Computed values

According to r2SCAN, BaCa2Zn4ON4 in R-3m has an E_f of -0.9 eV/atom.
At the r2SCAN level, lithium phosphide in No. 225 shows an E_f of -0.8 eV/atom.
According to r²SCAN+rVV10, Cs3AsTe3 in No. 14 has an E_f of -0.9 eV/atom.
At the r2SCAN level, Ni2CoFe in No. 216 shows an E_f of 0.0 eV/atom.